Calculations on the (02-21) surface of Au3P2 (R-3m) with r²SCAN yield a workfunction of 5.2 eV. With r²SCAN, we obtain for ReGa$_4$(110) (Im-3m, no. 229) a workfunction of 3.6 eV. Calculations on CaPtBe(110) (I4$_1$md, no. 109) with r2SCAN+rVV10 yield a workfunction of 3.4 eV. Calculations on TmNiGe$_3$(110) (Cmmm, no. 65) (non-spin-polarized) with r²SCAN yield a workfunction of 4.4 eV. With PBE, we obtain for CsScRh$_5$As$_2$(001) (P4/mmm, no. 123) a workfunction of 1.3 eV. Calculations on the (100) surface of RhPb2 (I4/mcm) with PBE yield a workfunction of 3.8 eV. With r2SCAN+rVV10, we obtain for NaCl-type scandium monocarbide(311) a workfunction of 2.9 eV. With PBE, we obtain for CaTaN$_2$(10-14) (R-3m, no. 166) a workfunction of 2.1 eV. Calculations on HfPtGe(110) (Pnma, no. 62) with r²SCAN yield a workfunction of 4.5 eV. With PBE, we obtain for NiPt$_2$B$_2$(10-11) (R-3m, no. 166) (non-spin-polarized) a workfunction of 5.0 eV. Calculations on La$_2$ThN$_3$(001) (I4/mmm, no. 139) with PBE yield a workfunction of 1.7 eV. With r2SCAN+rVV10, we obtain for the (100) surface plane of GeAs (germanium arsenide) (I4mm, no. 107) a workfunction of 4.8 eV.